{"formula": "ScInC3N6", "sg": "Cm", "xc": "PET-OMat-S (machine-learned potential)", "formation energy [eV/atom]": -0.33}
{"formula": "AgMnTe2", "sg": "R3m", "xc": "DFT-PBEsol", "remark": "not the ground state", "formation energy [eV/atom]": -0.03}
{"formula": "Ba4Pd4Li3AgZn4", "sg": "R3m", "xc": "DFT-PBEsol", "formation energy [eV/atom]": -0.38}
{"formula": "VMoGe3As", "sg": "Cm", "xc": "DFT (LDA)", "remark": "doubtful: it includes the strain energy of another functional's geometry", "formation energy [eV/atom]": -0.23}
{"formula": "Fe2Al", "sg": "P-3m1", "xc": "DFT-PBEsol", "formation energy [eV/atom]": -0.23}
{"formula": "CaAg2Sn2", "sg": "I4/mmm", "xc": "PET-OMat-S (machine-learned potential)", "formation energy [eV/atom]": -0.29}
{"formula": "Ca5PdAg4", "sg": "P4/mmm", "xc": "OFR2", "remark": "doubtful: it includes the strain energy of another functional's geometry", "formation energy [eV/atom]": -0.32}
{"formula": "Na2CdSiSe4", "sg": "I-42m", "xc": "LAK", "formation energy [eV/atom]": -0.89}
{"formula": "La4CuAg2In", "sg": "R-3m", "xc": "SOGGA", "formation energy [eV/atom]": -0.24}
{"formula": "BaFe2SnO6", "sg": "P4/mmm", "xc": "MS-PBEl", "formation energy [eV/atom]": -1.42}
{"formula": "C21H12OTe2", "sg": "P2/c", "xc": "r2SCAN+rVV10", "formation energy [eV/atom]": 0.06}
{"formula": "RhCo3Ni2Al6", "sg": "I4/mmm", "xc": "DFT-PBEsol", "formation energy [eV/atom]": -0.68}
{"formula": "Li5SbO4", "sg": "C2/m", "xc": "TPSS", "remark": "doubtful: it includes the strain energy of another functional's geometry", "formation energy [eV/atom]": -1.65}
{"formula": "Fe3Mn", "sg": "P2/m", "xc": "DFT-PBEsol", "formation energy [eV/atom]": 0.05}
{"formula": "YFe2Al2", "sg": "I4/mmm", "xc": "r2SCAN+rVV10", "remark": "doubtful: it includes the strain energy of another functional's geometry", "formation energy [eV/atom]": -0.12}
{"formula": "Na2SO3", "sg": "P21/c", "xc": "DFT (r2SCAN)", "formation energy [eV/atom]": -1.87, "experiment": "Na2SO3 (P-3): formation enthalpy -1100.8 kJ/mol (298 K)"}
{"formula": "ZnTaNi2", "sg": "P4/mmm", "xc": "hybrid DFT (HSE06)", "formation energy [eV/atom]": -0.19}
{"formula": "KAuC2N2", "sg": "R-3m", "xc": "DFT-PBEsol", "formation energy [eV/atom]": 0.00}
{"formula": "Ge2H4O2SSe", "sg": "Pc", "xc": "DFT-PBEsol", "remark": "doubtful: it includes the strain energy of another functional's geometry", "formation energy [eV/atom]": -0.25}
{"formula": "Na2PdS2", "sg": "Cmc21", "xc": "vdW-DF3-opt1", "remark": "doubtful: it includes the strain energy of another functional's geometry", "formation energy [eV/atom]": -0.94}
{"formula": "V7Sn", "sg": "I4/mmm", "xc": "DFT (r2SCAN)", "formation energy [eV/atom]": -0.05}
{"formula": "La8Au2Ag", "sg": "C2/m", "xc": "PET-MAD-S 1.6 (machine-learned potential)", "formation energy [eV/atom]": -0.36}
{"formula": "SnPb5O8", "sg": "P-1", "xc": "LAK", "remark": "doubtful: it includes the strain energy of another functional's geometry", "formation energy [eV/atom]": -1.47}
{"formula": "Mg3Y4Sn", "sg": "R-3m", "xc": "MS-PBEl", "formation energy [eV/atom]": -0.33}